First-principles data

orthorhombic In4 Pb1 Sr3 in #63
functional: r2SCAN + SOC
remark: The undoped crystal's own electrons and holes change the coefficient by 10 μV/K or more up to 10²⁰ per cm³ at 300 K, up to 10²¹ at 600 K and up to 10²¹ at 900 K, and the second set's often at heavier doping and lower temperature too. Those values hang on the overlap, and on giving electrons and holes the same relaxation time. r2SCAN can close a real gap. HSE06 gives these bands no gap
intrinsic Seebeck coefficient along the a axis at 300 K: 9 uV/K
intrinsic Seebeck coefficient along the a axis at 600 K: 14 uV/K
intrinsic Seebeck coefficient along the a axis at 900 K: 14 uV/K
intrinsic Seebeck coefficient along the b axis at 300 K: 2 uV/K
intrinsic Seebeck coefficient along the b axis at 600 K: 2 uV/K
intrinsic Seebeck coefficient along the b axis at 900 K: 1 uV/K

hexagonal B1 O3 P1 Sr3 in #194
functional: r2SCAN
mean on-site interatomic force constant (IFC) for Sr: 98 N/m
mean on-site interatomic force constant (IFC) for B: 618 N/m
mean on-site interatomic force constant (IFC) for P: 65 N/m
mean on-site interatomic force constant (IFC) for O: 296 N/m

SrLaTa2O3N3 in P1, holes
functional: HSE06 + SOC
maximum PF/τ at 300 K: 12 ×10¹⁰ W/(m K² s)
maximum PF/τ at 600 K: 28 ×10¹⁰ W/(m K² s)
maximum PF/τ at 900 K: 38 ×10¹⁰ W/(m K² s)

orthorhombic Na1 P1 in #19, at 300 K
functional: r2SCAN
3rd-order/2nd-order force ratio in percent for thermal displacements with classical statistics: 26
4ph percentage of the scattering rate of heat-carrying modes: 15
coherences' conductivity κ_C as a percentage of total lattice thermal conductivity: 27

trigonal F4 Na1 Tl1 in #152
functional: r2SCAN
remark: signs depend on the cell's orientation
ionic Pockels coefficient r11: -0.08 pm/V
ionic Pockels coefficient r41: 0.05 pm/V

orthorhombic Br5 Rb3 Zn1 in #62
functional: r2SCAN+rVV10 and r2SCAN
position of the strongest infrared absorption band: 232 cm-1
I_IR of the strongest band: 96.1 km/mol
summed IR intensity ΣI_IR: 540 km/mol
frequency of the highest polar LO mode: 245 cm-1

rhombohedral Nb3 O24 P6 Sb1 in #146
functional: r2SCAN
position of the strongest infrared absorption band: 918 cm-1
I_IR of the strongest band: 9969 km/mol
summed IR intensity ΣI_IR: 55756 km/mol
frequency of the highest polar LO mode: 1235 cm-1

PbZnF6 in R-3, at 300 K
functional: r2SCAN
a-axis lattice thermal conductivity: 3.7 W/m-K
b-axis lattice thermal conductivity: 3.7 W/m-K
lattice part of the thermal conductivity along c: 5.3 W/m-K

tetragonal Be1 Cu2 Se4 Sn1 in #82
functional: HSE06 + SOC
thermopower S (undoped, T = 600 K): -558 uV/K
thermopower S (undoped, T = 900 K): -322 uV/K

orthorhombic Ca3 N4 W1 in #31
functional: r2SCAN
formation energy from the elements: -1.28 eV atom⁻¹

monoclinic Ba3 S8 Ta2 in #10
functional: HSE06 + SOC
thermopower S (undoped, T = 900 K): -336 uV/K

orthorhombic Ba1 O1 S1 Zn1 in #63, at 300 K
functional: r2SCAN
κ_lat: 3.3 W/m-K
isotope-pure lattice thermal conductivity (LTC): 3.3 W/m-K
κ_L at 100 nm grain size: 2.3 W/m-K
lattice contribution to the thermal diffusivity: 1.7 mm²/s
volumetric heat capacity at constant volume: 1.92 MJ/(m³ K)
heat-capacity-weighted phonon–phonon linewidth in per cent of frequency: 3.2

orthorhombic As2 F16 Mg1 Xe2 in #55
functional: r2SCAN+rVV10 and r2SCAN
position of the strongest infrared absorption band: 548 cm-1
I_IR of the strongest band: 975 km/mol
summed IR intensity ΣI_IR: 4815 km/mol
frequency of the highest polar LO mode: 761 cm-1

cobaltite (CoAsS), at 300 K
functional: r2SCAN
median free path ℓ of the phonons that carry heat: 76 nm
median velocity of the phonons responsible for heat conduction: 3.7 km/s
thermal-conductivity-weighted median phonon lifetime: 21 ps

monoclinic As2 La1 P3 in #11
functional: r2SCAN + SOC
remark: The undoped crystal's own electrons and holes change the coefficient by 10 μV/K or more up to 10²⁰ per cm³ at 300 K, up to 10²⁰ at 600 K and up to 10²⁰ at 900 K, and the second set's often at heavier doping and lower temperature too. Those values, of which some even have their sign reversed, hang on the overlap, and on giving electrons and holes the same relaxation time. r2SCAN can close a real gap. HSE06 gives these bands a gap of 0.09 eV
S (undoped, highest-σ direction, 300 K): 95 uV/K
S (undoped, highest-σ direction, 600 K): 97 uV/K
S (undoped, highest-σ direction, 900 K): 88 uV/K
S (undoped, second-best conducting axis, 300 K): -72 uV/K
S (undoped, second-best conducting axis, 600 K): -81 uV/K
S (undoped, second-best conducting axis, 900 K): -83 uV/K

rhombohedral ordered Mg₀.₂Cd₀.₈Se in #160, valence-band holes
functional: r2SCAN + SOC
Seebeck coefficient α for a doping density of 1e+18/cm³ at 900 K: 656 uV/K
Seebeck coefficient α for a doping density of 1e+19/cm³ at 900 K: 461 uV/K
Seebeck coefficient α for a doping density of 1e+20/cm³ at 900 K: 274 uV/K
Seebeck coefficient α for a doping density of 1e+21/cm³ at 900 K: 130 uV/K